Ta₃O₇F (Cmm2) by r²SCAN -> energy above competing phases 9 meV/atom
Ag₂GeBr₆ (R3̄) by G₀W₀@r2SCAN -> least direct gap by G0W0 from r2SCAN 2.08 eV, excess of the least direct gap over the band gap by G0W0 from r2SCAN 0.11 eV
AgAlAsCl7 (P63mc) by r2SCAN+D4 -> energy of formation -1.19 eV per atom
m-HfO₂ by r²SCAN -> energy of formation -3.80 eV per atom [observed: formation enthalpy = -1144.7 kJ/mol, or -3.9547 eV/atom (monoclinic, 298 K)]
Cs₄CaNi₃F₁₂ (R3̄m) by r²SCAN -> theoretical least direct gap 3.37 eV
NaCuS (P4/nmm) by PBE -> energy of formation -0.62 eV per atom
GdTiTaO₆ (P312) by r²SCAN -> bulk modulus 164 GPa
A15 Zr₃Hg by PBE -> density 8.98 g/cm³, energy above competing phases -68 meV/atom, cohesive energy 4.88 eV/atom, states at Fermi level 0.78 per eV per atom